{"compound": "ordered Ga₀.₇₅Al₀.₂₅P", "space_group": "P4̄3m, No. 215", "system": "As_Al, chemically ordered alloy", "method": "r2SCAN with HSE06 band edges", "remark": "such peaks were too low in GaN", "luminescence band maximum for radiative capture of a hole by the defect with charge 0 [eV]": 1.17}
{"compound": "amorphous In-Ga-Zn oxide (In:Ga:Zn = 1:3:2)", "system": "O atom (neighbours Ga at 1.85 Å (which has 4 O), Zn at 1.88 Å (4 O), Ga at 1.92 Å (4 O)), defect-free, quenched sample 8", "method": "r2SCAN", "remark": "not checked against measurements; a learned potential made the glass", "O 1s binding energy shift in the initial-state approximation, relative to the O mean in the pristine film [eV]": 0.20}
{"compound": "In-Ga-O in the amorphous phase (In:Ga at. ratio 2:1)", "system": "O atom (bonded to 2 In and 1 Ga; 3.40 Å from the defect) at interstitial H (charge +1; as a hydroxyl; nearest metals In at 2.5 Å, In at 2.6 Å, In at 2.8 Å, Ga at 2.8 Å and In at 3.1 Å)", "method": "r2SCAN", "remark": "such values missed their lab check; a learned potential made the glass", "¹⁷O quadrupolar coupling constant C_Q [MHz]": 4.81, "electric field gradient asymmetry parameter": 0.25}
{"compound": "α-cristobalite SiO₂(101) slab bearing 4.9 single silanols (≡Si-OH) per square nanometer of surface", "system": "band of the Si-O stretch of OH bonded to Si (mixed with the bend of OH bonded to Si; motion of the slab's own bonds; 5 modes per cell) at the reacting site before the step O-H* + Ir(EtCp)(cod) → O-Ir(cod)* + EtCpH (cod = 1,5-cyclooctadiene), A_cell = 1.6 nm²", "method": "rev-vdW-DF2", "remark": "not checked against measurements", "out-of-plane IR intensity per cell [km/mol]": 320}
{"compound": "cleavage of adsorbed (CH₃)₂NNH₂ to adsorbed CH₃N(CH₂)NH₂ plus adsorbed H on Mo(110) precovered to 1.1 PhMe per nm²", "system": "lateral cell area: 1.75 nm²", "method": "harmonic transition-state theory on r2SCAN+rVV10//rev-vdW-DF2", "remark": "the same calculation in rev-vdW-DF2 missed its lab check on clean surfaces' barriers; may be too fast, as any rise to the separated fragments isn't counted", "base-10 logarithm of the forward reaction rate constant in s⁻¹ at 200 °C": 9.0, "base-10 logarithm of the forward reaction rate constant in s⁻¹ at 300 °C": 9.7, "base-10 logarithm of the forward reaction rate constant in s⁻¹ at 400 °C": 10.1}
{"compound": "In-Zn-O in the amorphous phase (In:Zn at. ratio 1:1)", "system": "O atom (bonded to 2 In and 2 Zn; 3.66 Å from the defect) at an O vacancy with one H 2.3 Å away (charge -1; as H on metal; the missing O was bonded to 1 In and 3 Zn; the metals nearest to the vacant site are In at 1.9 Å, Zn at 2.0 Å, Zn at 2.2 Å, Zn at 2.2 Å and In at 3.0 Å)", "method": "r2SCAN", "remark": "such values missed their lab check; a learned potential made the glass; it may ionize in a larger cell; metals trap two of the electrons, and in HSE06 such forms are almost never as stable as charge +1", "¹⁷O quadrupolar coupling constant C_Q [MHz]": 2.26, "electric field gradient asymmetry parameter": 0.64}
{"compound": "a free-standing (101) film of 8 cation layers cut from polar orthorhombic (Pca21) ZrO2", "system": "polar axis c, with 3 HCl taken up on each face per 37 Å² cell", "method": "r2SCAN+rVV10", "remark": "not checked against measurements; includes the effect of the field from its faces' net charge; the bare film is only metastable; it may have no barrier to the lower form; only metastable", "adsorption energy per HCl relative to the bare film (negative if favorable) [eV]": -1.628}
{"compound": "Zr–O bond cleavage in Zr(OH)₃-OZr(OH)₃ (ZrO₂ cluster model) by two HF molecules in aqueous solution", "system": "explicit solvation by 3 further H2O, 1 mol/L etchant with its constituents already together, a pathway other than the lowest identified, initiated by coordination of the new group to the metal", "method": "r2SCAN-D4/SMD//B3LYP-D4", "remark": "this method missed its lab check; the metal has fewer neighbors than in many solids, so may react far more easily than its film; the metal may hold too few waters; ωB97M-V's barriers on metals are below measured ones; forms with a further bridge, which can be much lower, were left out", "largest free energy barrier at 25 °C measured from the reactants or any preceding minimum [kJ/mol]": 45.8}
{"compound": "rupture of the In–O linkage of In(OH)₂(H₂O)–OSi(OH)₃ (a molecular model of indium silicate) on reaction with HF in water", "system": "3 additional explicit waters, etchant concentration 1 mol/L, via initial coordination of the entering group to the metal", "method": "r2SCAN-D4/SMD//B3LYP-D4", "remark": "this method missed its lab check; includes the metal's uptake of water; the metal may hold too few waters; forms with a further bridge, which can be much lower, were left out", "Gibbs energy change ΔG for forming the prereaction complex from the separated reactants at 25 °C [kJ/mol]": -62.6}
{"compound": "Re at the Σ5 (210)[001] symmetric tilt grain boundary in bcc W", "system": "one solute atom per 0.90 nm²", "method": "PBEsol", "remark": "the same calculation in r2SCAN missed its lab check", "segregation energy at the most stable site, relative to a substitutional site in bulk W (negative = favorable segregation) [eV]": -0.57}
{"compound": "a-InGaZnO₄ obtained at a quenching rate of 3 K ps⁻¹", "system": "Zn atom (bonded to 4 O; 3.87 Å from the defect) at interstitial H (charge -1; as a hydroxyl; nearest metals Ga at 2.4 Å, Zn at 2.4 Å, In at 2.5 Å, In at 2.8 Å and Ga at 3.3 Å)", "method": "r2SCAN", "remark": "such values missed their lab check; a learned potential made the glass; it may ionize in a larger cell; metals trap two of the electrons, and in HSE06 such forms are almost never as stable as charge +1; includes a lasting rearrangement of the glass; the sign means little, as η is near 1", "⁶⁷Zn NQCC (C_Q) [MHz]": 23.9, "electric field gradient asymmetry parameter": 0.90}
{"compound": "subsurface interstitial H under the Al-terminated γ-TiAl(110) surface", "system": "indices of the four-atom cell, the most weakly bound atom of an adsorbed layer of 10.2 H atoms/nm² (7 per cell), with the others left on the surface, most stable site up to 2.15 Å deep", "method": "rev-vdW-DF2", "h_H above the clean-surface top atomic plane [Å]": -2.75, "H–Ti nearest-neighbour distance [Å]": 1.97, "H–Al nearest-neighbour distance [Å]": 2.07, "distance d_H–H to the nearest neighbouring H of the overlayer [Å]": 2.73, "Bader charge of the hydrogen atom [e]": -0.89}